First-principles data

r²SCAN predicts that CaCu2P2 in P-3m1 has a ΔEf of -0.57 eV atom⁻¹.
DFT-LDA predicts that Mg2Au4Se5S3 in P1 (remark: doubtful: it includes the strain energy of another functional's geometry) has a ΔEf of -0.43 eV atom⁻¹.
MACE-MPA-0 (machine-learned potential) gives Ta3Rh5 in Cmmm a ΔEf of -0.55 eV atom⁻¹.
GGA-PBEsol predicts that HfCoGe2Si2 in R3m has a ΔEf of -0.37 eV atom⁻¹.
DFT-LDA predicts that MgZn5CdSe7 in Cm has a ΔEf of -0.65 eV atom⁻¹.
AM05 gives HgPbSe2 in Pmc21 a ΔEf of -0.34 eV atom⁻¹.
r²SCAN+rVV10 predicts that Cu2HgPbSe2Te2 in Fmm2 has a ΔEf of -0.17 eV atom⁻¹.
PET-OMat-S (machine-learned potential) predicts that TlPbI3 in R-3 has a ΔEf of -0.79 eV atom⁻¹.
PET-OMAD-S (machine-learned potential) gives AlGa3P2N2 in I4/mmm a ΔEf of 0.15 eV atom⁻¹.
RPA@r²SCAN predicts that CuAu2NiIn in P3m1 (remark: doubtful: it includes the strain energy of another functional's geometry) has a ΔEf of 0.13 eV atom⁻¹.
optB86b-vdW predicts that ordered Zr0.25Ti0.75B in Pmm2 (remark: doubtful: it includes the strain energy of another functional's geometry) has a ΔEf of -0.79 eV atom⁻¹.
SOGGA predicts that Ba3NiO4 in R-3c has a ΔEf of -2.17 eV atom⁻¹.
HSE predicts that LiScNiSn in F-43m (remark: doubtful: it includes the strain energy of another functional's geometry) has a ΔEf of -0.68 eV atom⁻¹.
SOGGA predicts that LaScNi2Sn2 in P-3m1 has a ΔEf of -0.72 eV atom⁻¹.
HSE predicts that HfTi2Os3Al6 in Imm2 has a ΔEf of -0.59 eV atom⁻¹.
RPA@PBEsol gives VCrC in P3m1 (remark: doubtful: it includes the strain energy of another functional's geometry) a ΔEf of -0.32 eV atom⁻¹.